DFT (r2SCAN) predicts that CaMg<sub>2</sub>Pd (Cmcm) (remark: metallic, and in good metals electrons carry most of the heat) has a bulk over shear modulus of 2.32, a longitudinal sound speed of 4.55 km/s, a transverse sound speed of 2.38 km/s, a mean sound speed of 2.66 km/s, a Debye temperature of 278 K and a minimum lattice thermal conductivity of 0.64 W/(m K).
DFT (r2SCAN) gives Na<sub>2</sub>DyBiS<sub>4</sub> (P2/m) a hole mass (at 6° from a) of 0.30 m_e, a hole mass (along b) of 1.6 m_e and a hole mass (at 6° from the normal to the ab plane) of 1.7 m_e.
DFT (r2SCAN) gives CaZn3O4 (Amm2) a field gradient Vzz (Ca) of -2.81 ×10²¹ V/m², a field gradient's asymmetry (Ca) of 0.10, a quadrupole coupling size (Ca) of 2.77 MHz and a highest NQR line (Ca) of 0.593 MHz.
DFT (r2SCAN) gives Ta4Mn3Co (Pmmm) a sizes of spin moments (with spin-orbit coupling, Co) of 1.63 μB and a net spin moment (with spin-orbit coupling) of 1.79 μB per formula unit.